Formula & Case & Functional & Remark & ΔRA relative to the clean boundary [fΩ m²] & Specific resistance [fΩ m²] & Mean electron reflectivity [%] & Landauer–Büttiker conductance per unit area [×10¹⁵ S/m²] \\
\hline
P-on-Ru substitutional defect at a CsCl-type RuAl Σ5 (210)[001] symmetric tilt CSL boundary & 2.51 solute atoms per nm² & LAK + Landauer transport & the same calculation in r2SCAN missed its lab check on pure metals' clean boundaries; the solute changed the boundary's structure; may not be converged & 0.9 & 2.84 & 79.1 & 0.2780 \\
P_Si at the Σ9 (221)[1-10] STGB in fluorite-type CoSi$_2$ & 2.36 solute atoms per nm² & r2SCAN + Landauer transport & this method missed its lab check on pure metals' clean boundaries; may not be converged & -0.11 & 1.87 & 60.3 & 0.3223 \\